Ga6PAs4Sb [Pmm2], neutral Sb-on-Ga antisite defect (site 3 of 6), 24-atom simulation cell, with respect to the elemental phases
functional: HSE06 hybrid DFT
remark: doubtful: it includes the strain energy of another functional's geometry
formation energy: 2.85 eV

Ga8PAs6Sb [Pm], neutral P-on-Ga antisite (site 7 of 8), 32-atom cell, from the pure elements
functional: r2SCAN+SOC
remark: doubtful: it includes the strain energy of another functional's geometry
formation energy: 2.62 eV

PtY8Se3S4 [R-3m], neutral Se-on-S antisite defect (site 1 of 2), 64-atom simulation cell, with respect to the elemental phases
functional: rMS-RPBEl
remark: doubtful: it includes the strain energy of another functional's geometry
formation energy: 0.25 eV

CuCoLa2O6 [R-3], neutral O interstitial, 40-atom simulation cell, with respect to the elemental phases
functional: HSE06 hybrid DFT
remark: doubtful: it includes the strain energy of another functional's geometry
formation energy: 2.41 eV